Y2AlVO6 (space group P2_1/c) / DFT-r2SCAN / magnetic moment per atom: 0.00 μ_B/atom
Ni2VPb (space group P4/nmm) / DFT-r2SCAN / mass density: 9.46 g/cm³ / energy relative to the most stable decomposition products: 170 meV per atom / cohesive energy: 4.20 eV atom⁻¹ / DOS at EF: 0.65 per eV per atom
Bi5GaGeSi5O21 (space group P1) / B3LYP / magnetic moment per atom: 0.00 μ_B/atom
LiGa3As2S2 (space group P-4m2) / DFT-r2SCAN / formation energy: -0.79 eV atom⁻¹
Sr4Ce4O11(O2) (space group Pm) / DFT-r2SCAN / magnetic moment per atom: 0.00 μ_B/atom
ordered Ge0.125Si0.875 (space group R-3m) / DFT-HSE06 / calculated min. direct gap: 1.75 eV / calculated Eg^SOC: 0.76 eV / mass density: 2.73 g/cm³ / energy relative to the most stable decomposition products: 8 meV per atom
Sc5Se6S2 (space group P2_1) / DFT-r2SCAN / incompressibility: 46 GPa
Ni5SiBi (space group I4/mmm) / DFT-r2SCAN (remark: the magnetic order is undecided) / maximum magnetic moment on an individual atom: 0.24 Bohr magnetons / μ_0M_s: 0.08 T / spin polarization ratio at the Fermi energy (absolute value): 22 % / energy of the lowest non-ferromagnetic order relative to the ferromagnetic state: 1 meV per magnetic atom
La2Nd4SiTe5 (space group P-3m1) / rev-vdW-DF2 / V/N: 31.7 Å³/atom
RuP3O9 (space group P-1) / DFT-r2SCAN / maximum magnetic moment on an individual atom: 0.64 Bohr magnetons / μ_0M_s: 0.00 T / energy of the lowest non-ferromagnetic order relative to the ferromagnetic state: -3 meV per magnetic atom
La4Pt9Ga24 (space group C2/m), (20-1) face / DFT-r2SCAN / electron work function: 3.65 eV
BaNiO3 (space group R-3m) / r2SCAN+U / mass density: 6.28 g/cm³ / energy relative to the most stable decomposition products: 49 meV per atom
Ir3GaAs2 (space group Pnma) / DFT-r2SCAN / calculated energy band gap: 0.00 eV
Sr5Ti2O9 (space group I4/mmm) / r2SCAN+U / magnetic moment per atom: 0.00 μ_B/atom
Ac5Sb4F3 (space group P-1) / DFT-r2SCAN / V/N: 31.4 Å³/atom
Sb2SiO5 (space group P21/c), (101) surface / DFT-r2SCAN / specific surface energy: 0.10 J/m^2